Simulation summary

According to rev-vdW-DF2, an adatom of O on free-standing monolayer 1T-SnSe2 (remark: the same atoms are lower as another defect; not checked against measurements) has a binding energy of the free neutral atom to the sheet (positive if bound) of 3.95 eV.

According to rev-vdW-DF2, Mn interstitial inside the layer of free-standing monolayer 2H-WSe$_{2}$ (remark: the same atoms are lower as another defect; not checked against measurements) has a binding energy of the free neutral atom to the sheet (positive if bound) of 0.51 eV.

According to HSE06, Au adatom on free-standing monolayer 2H-MoS$_{2}$ (remark: not checked against measurements) has a binding energy of the free neutral atom to the sheet (positive if bound) of 0.44 eV.

At the r²SCAN+rVV10 level, Si adatom on free-standing monolayer 2H-MoTe$_{2}$ (remark: the same atoms are lower as another defect; not checked against measurements) shows a binding energy of the free neutral atom to the sheet (positive if bound) of 1.40 eV.

According to rev-vdW-DF2, an adatom of Hf on free-standing monolayer 1T-PtSe2 (remark: the same atoms are lower as another defect; not checked against measurements) has a binding energy of the free neutral atom to the sheet (positive if bound) of 6.53 eV.

At the r²SCAN+rVV10 level, an adatom of W on free-standing monolayer WS2 (2H) under 2% biaxial compression (remark: the same atoms are lower as another defect; not checked against measurements) shows a binding energy of the free neutral atom to the sheet (positive if bound) of 1.35 eV.

According to r²SCAN+rVV10, adsorbed Ti atom (Ti_ad) on free-standing monolayer 1T-ZrS$_{2}$ (remark: not checked against measurements) has a binding energy of the free neutral atom to the sheet (positive if bound) of 4.70 eV.

According to HSE06, adsorbed Au atom (Au_ad) on free-standing monolayer 1T-SnS$_{2}$ (remark: not checked against measurements) has a binding energy of the free neutral atom to the sheet (positive if bound) of 1.26 eV.

According to rev-vdW-DF2, Au_ad on free-standing ML GaTe (remark: the same atoms are lower as another defect; not checked against measurements) has a binding energy of the free neutral atom to the sheet (positive if bound) of 1.47 eV.

According to r²SCAN+rVV10, an adsorbed Pd adatom on a free-standing pentagonal PdSe$_{2}$ sheet one layer thick (remark: not checked against measurements) has a binding energy of the free neutral atom to the sheet (positive if bound) of 2.96 eV.

According to r²SCAN+rVV10, adsorbed F atom (F_ad) on free-standing monolayer 1T-ZrSe$_{2}$ (remark: depends on the cell's size; not checked against measurements) has a binding energy of the free neutral atom to the sheet (positive if bound) of 3.13 eV.

According to rev-vdW-DF2, Ni adatom on free-standing phosphorene (remark: not checked against measurements) has a binding energy of the free neutral atom to the sheet (positive if bound) of 4.13 eV.